Computed values

cubic calcium titanium trioxide (space group Pm-3m); r2SCAN meta-GGA; calculated minimum direct band gap 2.815 eV; vs experiment: CaTiO3 (orthorhombic perovskite, Pnma): smallest direct gap 3.5 eV (Gamma-Gamma, approximate)
Ni5Pt6Mn (space group P4/mmm); PET-OMat-S (machine-learned potential); enthalpy of formation -0.15 eV per atom
CdMg3 (space group Pm-3m), at the lattice parameters of Mg3Tm; CHGNet 0.3.0 (machine-learned potential); bulk modulus K 22 GPa
Mg2CdFeO4 (space group P4/mmm), at 5 GPa; SevenNet-l3i5 (machine-learned potential); atomic volume 11.7 Å³ per atom
antiperovskite SnCa3O (space group Pm-3m), +1.5% biaxial strain parallel to (001); DFT (PBEsol); lowest q = 0 optical phonon frequency ν_opt (minus sign if imaginary) 111.4 1/cm
Hf3Sr2BaO9 (space group P4/mmm); DFT (PBEsol); enthalpy of formation -3.49 eV per atom
SnZrSe4 (space group I-4); r2SCAN meta-GGA (remark: doubtful: it includes the strain energy of another functional's geometry); enthalpy of formation -0.78 eV per atom
Ge2PBr, free-standing 2D crystal, in-plane strain: +1%, biaxial; MACE-MPA-0 (machine-learned potential) (remark: without LO-TO splitting); ω_max(Γ) 352 1/cm